DFT results

Compound, Space group, Case, Method, Remark, Result
N2H4 adsorbed on bare bixbyite In2O3(111), -, "coverage 0.56 per nm², intact", rev-vdW-DF2//r²SCAN+rVV10, -, E_ads (negative for stable adsorption) -1.36 eV
Ga2O3, "R-3c, #167", "corundum lattice, stretched along [2-1-10] with full lateral and shear relaxation", r²SCAN, past the first instability in r2SCAN, elastic strain energy per atom under a tensile strain of 11.6% 102.0 meV/atom; elastic strain energy per atom under a tensile strain of 12.1% 108.4 meV/atom; elastic strain energy per atom under a tensile strain of 12.5% 114.6 meV/atom; elastic strain energy per atom under a tensile strain of 13.1% 123.6 meV/atom; elastic strain energy per atom under a tensile strain of 13.8% 131.9 meV/atom; elastic strain energy per atom under a tensile strain of 15% 147.2 meV/atom
"SiO2(101) (α-cristobalite, single SiOH: 4.9 nm⁻²)", -, "surface O atom (bonded to H and Si, and to Sr of the adsorbate; 0.4 Å below the adsorbate-free surface's top heavy atom) beside intact adsorbed SrCp2, surface coverage 0.61 nm⁻²", HSE06 ΔSCF on r²SCAN+rVV10 geometries, "its lab check passed, but had no case like this", "O 1s binding energy (referenced to the vacuum level of the adsorbate-free surface, calibrated to one measured line) 537.75 eV; O 1s CLS relative to the substrate component -0.20 eV"
"Si0.25Ge0.75(001)-(2×1) with H background coverage around the reaction site, fully strained to Si (−3.0%)", -, "reaction Ge2H6(g) → GeH3* + GeH3* (dissociative adsorption) at the two atoms of one dimer (bare Si and bare Si), periodic surface cell, 2.36 nm²", RPBE//r²SCAN+rVV10, r2SCAN+rVV10 missed its lab check on barriers; a lower path may exist; one random arrangement of the alloy, "energy barrier measured from the adsorbed state 0.77 eV; TS energy vs. separated reactants 1.00 eV; reverse reaction barrier 2.74 eV; overall reaction barrier, maximum energy rise from any state to a subsequent state 1.00 eV"
a-InGaO (In:Ga = 1:1), -, "O atom (bonded to 3 Ga at 1.85 to 1.95 Å), pristine, quenched model 7", r²SCAN with semicore states, such values missed their lab check; a learned potential made the glass, ¹⁷O quadrupolar coupling constant C_Q 7.19 MHz
a shorted capacitor of wurtzite Al0.86Sc0.14N (0001) between Co(0001) electrodes, -, "8 cation planes thick, ordered alloy with zigzag chains of the rarer cation, hcp Co strained to fit the film, abrupt single-domain model, planes counted from the interface that the polarization points away from", r²SCAN+rVV10, not checked against measurements; an electrode reconstructed, local cation–anion polar displacement normal to the interface at cation plane 1 0.55 Å; local cation–anion polar displacement normal to the interface at cation plane 2 0.55 Å; local cation–anion polar displacement normal to the interface at cation plane 3 0.56 Å; local cation–anion polar displacement normal to the interface at cation plane 4 0.56 Å; local cation–anion polar displacement normal to the interface at cation plane 5 0.56 Å; local cation–anion polar displacement normal to the interface at cation plane 6 0.56 Å
interstitial oxygen close to the interface of SiO2 with the (11-20) face of 4H-SiC, -, "1.4 Å into the 4H-SiC from interface 1, bonded to 2 Si at charge +2, bonded to 3 Si at charge -2", HSE06, one site in one model; its rebonding leaves an atom further out short of a bond; the defect moves or rebonds away from this site, "M_tot (spin) for charge state +2 0.00 Bohr magnetons; nearest-neighbor distance of the O atom, to Si, charge state +2 1.606 Å; q_IAO(O), charge state +2 -0.92 e"
HBr-modified Si(100) (5.1 HBr nm⁻² added to the bare p(2×2) buckled-dimer surface), -, "recoil ejection of SiH2 from the surface, recoil: 6.18 eV to whole SiH2, direction: outward normal, Si-Si bonds to surface: 2, depth of group's Si below highest atom: 2.05 Å, cell: 1.18 nm², temperature: 0 K, one trajectory", r²SCAN molecular dynamics, -, maximum retarding force on the recoiling SiH2 fragment 3.69 eV/Å; vertical displacement of SiH2 at maximum force 0.97 Å; ejection angle from the surface normal as the SiH2 clears the surface 5 degrees; lateral center-of-mass kinetic energy of SiH2 upon detachment from the surface 0.00 eV; rovibrational kinetic energy of SiH2 as it clears the surface 0.01 eV; instantaneous kinetic energy of the substrate atoms as the SiH2 breaks clear 0.58 eV
O vacancy near the interface of SiO2 on Si3N4 (model 2), -, "0.6 Å from interface 1 in a-SiO2, coordinated by 2 Si", HSE06, one site in one model, "M_tot (spin) for charge state +2 0.00 Bohr magnetons; d_min(Si–Si) across the vacancy, q = +2 4.07 Å"
antipolar Pbca HfO2 (010) slab in vacuum (6 cation layers), -, "Miller indices referred to a 10.0 × 5.2 × 5.0 Å cell, 2 HF adsorbed per 50 Å² surface cell on each side", r²SCAN+rVV10, not checked against measurements, diagonal component of the surface stress tensor along the 5.04 Å cell edge (tension positive) 0.08 N/m; diagonal component of the surface stress tensor perpendicular to the 5.04 Å lattice vector (tension taken as positive) -0.18 N/m; unsigned shear surface stress along the cell's 5.04 Å side 0.00 N/m
monoclinic P21/c HfO2 with 12.5% cation-site Y doping and 3.12% of O sites vacant for charge compensation, -, "in-plane lattice fixed to the polar phase's (001) plane at -2% biaxial strain, most stable orientation of this phase, one Hf28Y4O62 special quasirandom structure", r²SCAN, not checked against measurements, energy above the polar Pca2_1 film -19.3 meV per formula unit
bare monoclinic ZrO2(-111), -, "ordered monolayer of the carboxylic acid C7HF5O2 (R-COOH → RCOO* + H*, R = pentafluorophenyl, H* on a surface anion), 3.38 molecules per nm², 3 per cell", rev-vdW-DF2, this kind of calculation missed its lab check, "d_SAM (top uncoated-surface atom to top adsorbate atom, excl. H) 7.1 Å"
amorphous phase of In-Ga-Zn-O with 3:1:2 cation stoichiometry, -, "mean spectrum of 8 random O atoms, quenched sample no. 6, free of defects, convolved with a 1 eV broadening function, energies calibrated on the observed peak of ZnO", r²SCAN with half a core hole, not checked against measurements; a learned potential made the glass, O K-edge peak absorption cross section (single peak) 1.02 Mb
the reaction CH3CH(CH2)NCHCH* → CH3CH(CH)NCHCH* + H* on Ni/Si-terminated NiSi(010) (axes b < a < c), -, -, optB88-vdW//rev-vdW-DF2, not checked against measurements, ΔE_r (each adsorbed species calculated separately) 0.53 eV
transition state of the gas-phase ligand exchange Ti(CH3CH(CH3)O)4 + Si2H6 → TiH(CH3CH(CH3)O)3 + CH3CH(CH3)OSiH2SiH3, -, on the S = 0 spin surface, ωB97X-D3(BJ), -, imaginary frequency magnitude 153 1/cm; Ti–Si bond length (additional bond between the reactants) 2.94 Å; MBO of the extra Ti–Si bond between the two reactants 0.14; q_Hirshfeld (first reactant fragment) 0.19 e
wurtzite AlN, -, "Fe on the Al site (Fe_{Al}), charge 0, spin 5/2, about C3v symmetry, nucleus: Fe with 4 N at 1.95 to 1.97 Å, part of the defect and with the most spin", DD-PBE0 on HSE06 geometries, -, net spin within the atom's Voronoi cell 4.109 electrons
HfZrO4, "P-1, #2", "Re on the Hf site (Re_{Hf}), alloy with ordered site occupancies", HSE06, -, ZPL for capture of a valence-band hole (initial charge state 0) 2.97 eV; reorganization energy for hole capture by the q = 0 defect 1.40 eV; mean energy of the phonons coupled to hole capture by a centre of charge 0 57 meV; lower limit on the Huang–Rhys factor for hole capture by a center of charge 0 24.6; classical hole capture barrier (q = 0) 0.44 eV; PL peak position for radiative hole capture by the 0 charge state 1.57 eV
Al GB diffusion in fcc Ir (along the Σ3(111)[1-10] STGB), -, -, GGA-PBEsol, the same calculation in r2SCAN missed its lab check, segregation energy relative to the most stable site in bulk Ir (negative = favourable) -0.16 eV
one Cl atom on free-standing graphene with a six-atom hole (one ring) whose 6 rim atoms are replaced by N, -, -, r²SCAN+rVV10, barely checked against measurements, "energy relative to an adatom on the pristine sheet, at its deepest site 0.30 eV"
amorphous phase of In-Ga-Zn-O with 2:3:1 cation stoichiometry, -, "Ga atom (neighbours O at 1.82, 1.86 and 1.87 Å; nearest metal Zn at 2.97 Å; 1.9 Å from the defect) with the most spin in its sphere at an O vacancy holding one H (charge 0; as H on metal; the missing O was bonded to 1 In, 2 Ga and 1 Zn; nearest metals Ga at 1.9 Å, Zn at 2.1 Å, Ga at 2.5 Å, In at 2.7 Å and Ga at 3.3 Å)", HSE06 on r²SCAN geometries, a learned potential made the glass; it may ionize in a larger cell; this form is never the stable one in HSE06, s-like net spin within the atom's PAW radius 0.083 electrons; p-projected spin density integrated over the atomic PAW sphere 0.070 electrons; spin-up minus spin-down d occupation in the atom's PAW sphere 0.016 electrons
hydroxyl-covered wurtzite-type ZnO(0001) bearing 5.6 bridge-bonded OH groups per square nanometer, -, "O atom (in HO2; bonded to H and O, and to Zn of the surface; donating an H bond to O) of the adsorbed product of the step OH* + H2O2 → OOH* + H2O, surface coverage 0.92 nm⁻²", PBEsol ΔSCF on r²SCAN+rVV10 geometries, "the slab has an unscreened polarization field; the slab's own field lowers the top's lines by roughly 0.2 eV against the substrate's; the product may have lower forms; less sure, as electrons probably drifted into a level that the hole pulls down", "O 1s binding energy (referenced to the vacuum level of the adsorbate-free surface, calibrated to one measured line) 535.76 eV; O 1s CLS relative to the substrate component 2.23 eV"
NbN, "Fm-3m, #225", "constant hydrostatic P = 4 GPa, tension ∥ [111], other σ_ij relaxed, σ and ε referenced to the state under P alone", r²SCAN, "in r2SCAN the structure is unstable, or nearly so, even before it's strained", transverse strain ε_[1-10] under an applied tensile strain of 15% -5.4 %; transverse strain ε_[1-10] under an applied tensile strain of 17.5% -6.1 %; transverse strain ε_[1-10] under an applied tensile strain of 20% -6.6 %; transverse strain ε_[1-10] under an applied tensile strain of 22.5% -7.0 %; transverse strain ε_[1-10] under an applied tensile strain of 25% -7.4 %; transverse strain ε_[1-10] under an applied tensile strain of 27.5% -7.7 %
the reaction SiF3N(CH3)2* → SiF2N(CH3)2* + F* on Si-terminated PtSi(011) (axes b < a < c), -, -, harmonic transition-state theory on r²SCAN+rVV10//rev-vdW-DF2, the same calculation in rev-vdW-DF2 missed its lab check on barriers, log10 of the reactive sticking coefficient at 300 °C -0.7
"oxidation of a model Si(100) site by ClO⁻ in water (Si-Si bond of SiH(OH)-Si, edge of a Si10 cage with H caps)", -, "with 3 extra water molecules treated explicitly, 1 mol L⁻¹ etchant, oxidation via a multistep mechanism", r²SCAN-D4/SMD//B3LYP-D4, this method missed its lab check, "ΔG_RC relative to isolated reactants (T = 25 °C) 8.4 kJ mol⁻¹; free energy of the Si–O bond-forming transition state TS1 relative to the isolated reactants at 25 °C 34.3 kJ mol⁻¹; free energy of the adduct intermediate relative to the isolated reactants at 25 °C 23.9 kJ mol⁻¹; Gibbs energy of the second transition state relative to the separated reactants (Si-O forms, Si-Si breaks and O-Cl breaks, 25 °C) 20.0 kJ/mol; ΔG(separated reactants → product complex) at 25 °C -454.6 kJ mol⁻¹"